Simulation summary

* stannite-type Cu₂CdGeTe₄: DFT-HSE06 calculated smallest direct gap 0.683 eV
* Ag10PtAu in Fmmm, +3% biaxial strain in the (100) plane: HSEsol (remark: doubtful) energy relative to the unstrained cell 17.34 meV/atom
* BaAgSeF in #129: PET-OMAD-S+D3(BJ) (machine-learned potential) volume 20.6 Å³/atom
* SrSnPbTe₃ in #44: DFT-PBEsol calculated band gap 0.91 eV